First-principles data

Compound  Symmetry  Method  E$_{form}$ [eV/atom]
Pb2Sb2O4ICl  Amm2  DFT-r2SCAN  -1.3